DFT (PBEsol) predicts that CdSr2O3 (space group Immm, No. 71) has a shear modulus (Hill average) of 46.38 GPa, a Young's modulus (Hill average) of 121.2 GPa, a Poisson's ratio (Hill average) of 0.307, a longitudinal speed of sound in a polycrystal of 5.269 km/s and a transverse speed of sound in a polycrystal of 2.782 km/s.
DFT (PBEsol) predicts that AuBa2P (space group R-3m, No. 166) has a shear modulus (Hill average) of 14.88 GPa, a Young's modulus (Hill average) of 38.29 GPa, an elastic constant C11 of 52.97 GPa, an elastic constant C12 of 17.57 GPa and an elastic constant C13 of 24.14 GPa.
SevenNet-l3i5 (machine-learned potential) predicts that Bi2PdLa (space group P4/nmm, No. 129) has a shear modulus (Hill average) of 16.97 GPa, a Young's modulus (Hill average) of 46.12 GPa, an elastic constant C11 of 81.60 GPa, an elastic constant C12 of 42.02 GPa, an elastic constant C13 of 43.86 GPa and an elastic constant C33 of 68.68 GPa.
SevenNet-0 (machine-learned potential) predicts that AlSc2InSb4 (space group R3m, No. 160) has a shear modulus (Hill average) of 8.81 GPa, a Young's modulus (Hill average) of 24.76 GPa, an elastic constant C11 of 52.73 GPa, an elastic constant C12 of 34.46 GPa, an elastic constant C13 of 37.76 GPa and an elastic constant C33 of 70.65 GPa.
PET-MAD-S 1.6 (machine-learned potential) predicts that Al2InScN4 (space group P-4m2, No. 115) has a shear modulus (Hill average) of 80.14 GPa, a Young's modulus (Hill average) of 208.0 GPa, an elastic constant C11 of 314.2 GPa, an elastic constant C12 of 56.69 GPa, an elastic constant C13 of 139.1 GPa and an elastic constant C33 of 242.1 GPa.
SevenNet-l3i5 (machine-learned potential) predicts that InNb4C2O (space group P-6m2, No. 187) has a shear modulus (Hill average) of 65.04 GPa, a Young's modulus (Hill average) of 175.7 GPa, an elastic constant C11 of 293.6 GPa, an elastic constant C12 of 143.3 GPa, an elastic constant C13 of 146.4 GPa and an elastic constant C33 of 302.7 GPa.
SevenNet-l3i5 (machine-learned potential) gives MgRuO4Cl (space group C2/m) a shear modulus (Hill average) of 7.26 GPa, a Young's modulus (Hill average) of 18.95 GPa, a highest zone-centre vibration of the computed cell of 864.7 cm⁻¹, a Poisson's ratio (Hill average) of 0.305, a longitudinal speed of sound in a polycrystal of 3.038 km/s and a transverse speed of sound in a polycrystal of 1.608 km/s.
N12 gives Ga4B2As3Sb3 (space group P3m1, No. 156) a shear modulus (Hill average) of 40.53 GPa, a Young's modulus (Hill average) of 100.8 GPa, an elastic constant C11 of 111.9 GPa, an elastic constant C12 of 38.44 GPa, an elastic constant C13 of 33.29 GPa and an elastic constant C33 of 163.1 GPa.